uncharged 180° domain wall in a CuInP2S6-type monolayer of CuYP2S6, started between two rows of mobile ions, two walls per 2 cells
functional: PBEsol
remark: not checked against measurements; the wall may be at a saddle, and functionals differ widely
wall energy (negative if stripes are preferred): -7.89 meV/Å
peak polar displacement between the walls as a share of the uniform layer's: 1.06

amorphous indium zinc oxide with an atomic In:Zn ratio of 1:3, In atom (bonded to 6 O; 2.74 Å from the defect) at interstitial H (charge +1; as a hydroxyl; nearest metals Zn at 2.3 Å, Zn at 2.4 Å, In at 2.7 Å, Zn at 2.9 Å and Zn at 3.2 Å)
functional: r2SCAN
remark: such values missed their lab check, which had only other elements; a learned potential made the glass; includes a lasting rearrangement of the glass
quadrupole coupling C_Q of ¹¹⁵In: 255 MHz
field-gradient asymmetry η: 0.68

amorphous indium zinc oxide with an atomic In:Zn ratio of 2:1, O atom (bonded to 2 In and 1 Zn; 3.16 Å from the defect) at an O vacancy holding one H (charge +1; as H on metal; the missing O was bonded to 2 In and 2 Zn; nearest metals Zn at 1.8 Å, Zn at 2.0 Å, In at 2.1 Å, In at 3.0 Å and In at 3.7 Å)
functional: LAK on r²SCAN geometries
remark: such values missed their lab check; a learned potential made the glass; includes a lasting rearrangement of the glass
quadrupole coupling C_Q of ¹⁷O: 4.15 MHz

diamond cubic Si (Fd-3m), interstitial Cu, charge 0, spin 1/2, about Td symmetry, nucleus: Si with 4 Si at 2.35 to 2.36 Å, 9.73 Å from the atom with the most spin, mean of 12 alike
functional: r²SCAN on HSE06 geometries
remark: probably depends on the cell's size; the isotropic part lacks core polarization
isotropic ²⁹Si hyperfine coupling a: -3.59 MHz
axial ²⁹Si hyperfine coupling b (A∥ = a + 2b): -0.32 MHz

cerium-doped Hf$_{0.5}$Zr$_{0.5}$O$_2$ in the polar Pca2_1 phase, Ce on 12.5% of cation sites, (001) epitaxial film, biaxial strain of -2%, alloy modelled by one Hf$_{14}$Zr$_{14}$Ce$_4$O$_{64}$ SQS, spatially uniform switching where the spacer layers turn polar and the polar layers turn into spacers
functional: r2SCAN
remark: not checked against measurements
switching barrier: 40.9 meV per formula unit
energy of the reversed state relative to the start, with the dopants left in place: 6.7 meV per formula unit
spontaneous polarization (half the charge switched along c): 52.0 μC/cm²

Si–H bond cleavage in the silicon cluster model Si(SiH$_3$)$_2$(OH)-H by OH⁻ in aqueous solution, extra explicit waters: 3, etchant: 1 M, mechanism: associative
functional: DLPNO-CCSD(T)/CBS//B3LYP-D4 plus ωB97M-V/SMD solvation
remark: this method missed its lab check; rough, as its top isn't a saddle
log10 of the Eyring rate per bond in s⁻¹ (25 °C, 1 mol/L of etchant): 1.5

reaction of Ga(C$_2$H$_5$)$_3$ with CH$_3$CH$_2$OH to form Ga(CH$_3$CH$_2$O)(C$_2$H$_5$)$_2$ and C$_2$H$_6$ in the gas phase
functional: ωB97M-V//ωB97X-D3(BJ)
reaction enthalpy at 298 K: -93.8 kJ/mol
Gibbs energy of reaction at 100 °C and 1 bar: -88.3 kJ/mol
Gibbs energy of reaction at 200 °C and 1 bar: -86.4 kJ/mol
Gibbs energy of reaction at 300 °C and 1 bar: -84.4 kJ/mol
Gibbs energy of reaction at 400 °C and 1 bar: -82.3 kJ/mol

GaN(10-10), with one NH2 on each top Ga and one H on each top N, reaction N-GaMe2* + N → N-GaMe(CH2)* + NH (hydrogen abstraction by a radical; following N-H* + GaMe3 → N-GaMe2* + CH4; the grafted Ga is bonded to one N and one NH2 of the surface), 0.99 nm² cell
functional: rev-vdW-DF2//r²SCAN+rVV10
remark: not checked against measurements
reaction energy (from the separated reactants to the separated products): 0.75 eV
reaction energy (from the separated reactants to the adsorbed products, before desorption): 0.53 eV
desorption energy of the gaseous product: 0.22 eV

gaseous Ta(NtBu)H2, name: (tert-butylimido)dihydridotantalum
functional: binary-encounter-Bethe (BEB) theory on G0W0 levels//ωB97X-D3(BJ)
remark: not checked against measurements
total electron-impact ionization cross section at 50 eV: 20.1 Å²
total electron-impact ionization cross section at 70 eV: 20.8 Å²
total electron-impact ionization cross section at 100 eV: 19.9 Å²
total electron-impact ionization cross section at 200 eV: 15.5 Å²
total electron-impact ionization cross section at 500 eV: 8.99 Å²
total electron-impact ionization cross section at 1000 eV: 5.42 Å²

amorphous gallium zinc oxide with an atomic Ga:Zn ratio of 5:1, O atom (bonded to 2 Ga and 1 Zn; 2.74 Å from the defect) at an O vacancy holding two H (charge 0; as two H on metals; the missing O was bonded to 3 Ga; nearest metals Ga at 1.7 Å, Ga at 1.9 Å, Ga at 2.0 Å, Ga at 3.2 Å and Zn at 3.2 Å)
functional: r2SCAN
remark: such values missed their lab check; a learned potential made the glass; includes a lasting rearrangement of the glass
quadrupole coupling C_Q of ¹⁷O: 6.58 MHz
field-gradient asymmetry η: 0.39

non-crystalline TiSi$_2$O$_6$, one CH4 molecule, at one cell's bottleneck, in a ring of 1 Ti, 7 Si and 8 O atoms, centred 1.74 Å from the nearest atom of the undisturbed glass, closest contact H to O 2.19 Å
functional: rev-vdW-DF2 on r²SCAN+rVV10 geometries
remark: not checked against measurements; a learned potential made the glass
barrier to permeation (highest point of the easiest path through the glass, relative to the free gas): 1.74 eV
barrier to diffusion (highest point of the easiest path through the glass, relative to the lowest site): 2.07 eV

subsurface interstitial F under the Al-terminated θ-CuAl2(001) surface, 1.4 F atoms/nm², most stable site up to 2.15 Å deep
functional: RPBE on rescaled rev-vdW-DF2 geometries
remark: the same calculation in rev-vdW-DF2 missed its lab check on pure metals
absorption energy (F taken from gaseous HF minus ½ H2, negative if exothermic): 0.17 eV

θ-aluminium oxide (No. 12), nearest-neighbor F$_\text{O}$–F$_\text{O}$ pair, most stable geometry for each charge state
functional: HSE06
remark: not checked against measurements
relaxation volume (charge 0): 6.1 Å³
slope of the formation energy with tensile biaxial strain in the (001) plane (charge 0): -111 meV/%
slope of the formation energy with tensile strain under uniaxial stress along [100] (charge 0): -21 meV/%

α-quartz SiO2(10-10) with 7.6 vicinal silanols per nm², after adsorbing 4.6 HCl per nm², A = 1.31 nm² per surface cell
functional: r²SCAN+rVV10
mean Bader charge (added H bonded to 1 Cl): 0.41 e
mean H-Cl bond length (added H bonded to 1 Cl): 1.326 Å

Pd(111) whose terrace holds 3.8 Cl atoms per nm², etch step *PdCl + *Cl → PdCl2(g) (the Pd is an adatom, and takes Cl from the terrace), A = 1.05 nm² per surface cell
functional: rev-vdW-DF2//r²SCAN+rVV10
remark: not checked against measurements; its electronic state is in doubt
reaction energy (to the adsorbed products, before desorption): -0.40 eV
reaction energy (to the adsorbed product in its lowest form found): -0.54 eV

NH$_2$ on clean ZrN(100), non-dissociative adsorption, θ = 0.73 nm⁻²
functional: r²SCAN+rVV10
remark: this method missed its lab check; the program warned about an electronic state
adsorption energy (negative if bound): -3.58 eV